Simulation summary

We ran HSE06//r2SCAN+rVV10 on the removal of one surface atom as TiBr4(g) on anatase TiO₂(101), initially without adsorbates, modified by swapping 2.6 O per square nanometre for 2 Br apiece (lateral cell area of 1.16 nm²) (remark: not checked against measurements; an upper bound) and found that its lowest-energy removal cost among the sites examined, any ligands taken off the surface is 4.59 eV. When the removal of one surface atom as CuCl(g) on bare Cu(111) following chlorine adsorption, 18.2 × 10¹⁴ cm⁻² Cl added (lateral cell area of 0.66 nm²) is calculated with rev-vdW-DF2//r2SCAN+rVV10 (remark: not checked against measurements; a rebuilt layer, which a real surface needn't reach; an upper bound; r2SCAN+rVV10's magnetism here may be an artefact), the lowest-energy removal cost among the sites examined, any ligands taken off the surface is 2.26 eV. When the removal of one surface atom as H2O(g) on (111)-oriented bixbyite-phase In₂O₃ with HCl adsorbed on its previously bare surface at an areal density of 5.1 nm⁻² (lateral cell area of 1.78 nm²) is calculated with rev-vdW-DF2//r2SCAN+rVV10 (remark: not checked against measurements; a rebuilt layer, which a real surface needn't reach; an upper bound), the lowest-energy removal cost among the sites examined, any ligands taken off the surface is 0.85 eV. When the removal of one surface atom as Pt(g) on bare Pt(111) following oxygen adsorption, 1.2 × 10¹⁴ cm⁻² O added (lateral cell area of 0.80 nm²) is calculated with RPBE//r2SCAN+rVV10 (remark: not checked against measurements; an upper bound; r2SCAN+rVV10's magnetism here may be an artefact), the lowest-energy removal cost among the sites examined, any ligands taken off the surface is 5.59 eV. When the removal of one surface atom as SiHCl(g) on Si(100) slab with HCl uptake of 5.1 molecules per square nanometre, built from the bare p(2×2) surface with buckled dimers (lateral cell area of 1.18 nm²) is calculated with rev-vdW-DF2//r2SCAN+rVV10 (remark: not checked against measurements; a rebuilt layer, which a real surface needn't reach; an upper bound), the lowest-energy removal cost among the sites examined, any ligands taken off the surface is 3.70 eV. We ran RPBE//r2SCAN+rVV10 on the removal of one surface atom as NH3(g) on HCl-exposed β-Si₃N₄(0001) with 6.0 NH₂/nm² and 6.0 NH/nm², after 5.3 HCl/nm² had adsorbed (lateral cell area of 1.50 nm²) (remark: not checked against measurements; an upper bound) and found that its lowest-energy removal cost among the sites examined, any ligands taken off the surface is 0.76 eV. We ran HSE06//r2SCAN+rVV10 on the removal of one surface atom as SiF(g) on 4H-SiC(0001), with one H on each top Si atom, after adsorbing 2.0 HF per nm² (0.98 nm² cell) (remark: not checked against measurements; a rebuilt layer, which a real surface needn't reach; an upper bound; on the hexagonally stacked one of this polytype's two terraces) and found that its lowest-energy removal cost among the sites examined, any ligands taken off the surface is 8.58 eV. When the removal of one surface atom as SCl2(g) on monolayer MoS2, after replacing 1.4 S per nm² by Cl (1.40 nm² cell) is calculated with rev-vdW-DF2//r2SCAN+rVV10 (remark: not checked against measurements; an upper bound), the lowest-energy removal cost among the sites examined, any ligands taken off the surface is 6.72 eV. When the removal of one surface atom as MoF2(g) on bare Mo(100) following fluorine adsorption, 30.3 × 10¹⁴ cm⁻² F added (lateral cell area of 0.79 nm²) is calculated with rev-vdW-DF2//r2SCAN+rVV10 (remark: not checked against measurements; a rebuilt layer, which a real surface needn't reach; an upper bound; its electronic state is in doubt; r2SCAN+rVV10's magnetism here may be an artefact), the lowest-energy removal cost among the sites examined, any ligands taken off the surface is 4.23 eV. When the removal of one surface atom as CF(g) on diamond (100) surface, initially bare with (2×1) symmetric dimers, with 7.9 × 10¹⁴ F atoms/cm² adsorbed (lateral cell area of 1.01 nm²) is calculated with HSE06//r2SCAN+rVV10 (remark: not checked against measurements; an upper bound; r2SCAN+rVV10's magnetism here may be an artefact), the lowest-energy removal cost among the sites examined, any ligands taken off the surface is 8.67 eV. When the removal of one surface atom as IrBr2(g) on initially bare Ir(111), after adsorbing 11.8 Br per nm² (0.76 nm² cell) is calculated with r2SCAN+rVV10 (remark: not checked against measurements; a rebuilt layer, which a real surface needn't reach; an upper bound), the lowest-energy removal cost among the sites examined, any ligands taken off the surface is 3.27 eV. When the removal of one surface atom as H2O(g) on H/β-Ga₂O₃(010) (reconstructed, no other adsorbates, H coverage 7.3 nm⁻²) (lateral cell area of 1.37 nm²) is calculated with r2SCAN+rVV10 (remark: not checked against measurements; a rebuilt layer, which a real surface needn't reach; an upper bound), the lowest-energy removal cost among the sites examined, any ligands taken off the surface is 2.20 eV.